First-principles data

Task: estimate the r²SCANh result for La2Mo3O12 in C2/c.
Answer: net magnetization 0.00 μ_B/atom